DFT results

WC predicts that L1₁-ordered PtCu(10$\bar{1}$0) surface (t$_{film}$ = 6.3 Å) has a near-Fermi-level density of states (DOS, window half-width ≈ 0.2 eV) of 0.847 states/eV per atom. BLYP predicts that monoclinic Pt-Ni-Cu compound PtNiCu$_2$(010) surface (Cm, monoclinic) (t$_{film}$ = 7.9 Å) has a near-Fermi-level density of states (DOS, window half-width ≈ 0.2 eV) of 0.910 states/eV per atom and a largest on-site spin moment of 0.634 μB.